Simulation summary

When the surface reaction CH$_2$(ads) + O(ads) → CH(ads) + OH(ads) on Ru(10-15) is calculated with harmonic transition-state theory on r2SCAN+rVV10//rev-vdW-DF2 (remark: the same calculation in rev-vdW-DF2 missed its lab check on barriers), the log10(k$_f$/s⁻¹) at 200 °C, per site at unit coverages is -1.7, the log10(k$_f$/s⁻¹) at 300 °C, per site at unit coverages is 0.9, the log10(k$_f$/s⁻¹) at 400 °C, per site at unit coverages is 2.8 and the log10 of the backward rate constant in site⁻¹ s⁻¹ at 300 °C and unit coverages is -1.0. We ran harmonic transition-state theory on RPBE//rev-vdW-DF2 on the dissociation of adsorbed CH$_2$CCCHCHC into adsorbed CHCCCHCHC and H on Rh(211) and found that its base-10 logarithm of the forward reaction rate constant in s⁻¹ at 200 °C is 5.8, its base-10 logarithm of the forward reaction rate constant in s⁻¹ at 300 °C is 7.1, its base-10 logarithm of the forward reaction rate constant in s⁻¹ at 400 °C is 8.0 and its log10 of the backward rate constant in site⁻¹ s⁻¹ at 300 °C and unit coverages is 4.0. We ran harmonic transition-state theory on rev-vdW-DF2 on MoOCl$_4$* → MoCl$_4$* + O* on Mo(110) precovered with 5.3 H/nm² (in-plane cell area 1.12 nm²) (remark: this method missed its lab check on clean surfaces' barriers; an adsorbed state may be short-lived; it may split as it lands; the saddle has no imaginary mode on a rigid slab; may be too fast, as any rise to the separated fragments isn't counted) and found that its base-10 logarithm of the forward reaction rate constant in s⁻¹ at 200 °C is 12.5, its base-10 logarithm of the forward reaction rate constant in s⁻¹ at 300 °C is 12.5 and its base-10 logarithm of the forward reaction rate constant in s⁻¹ at 400 °C is 12.5.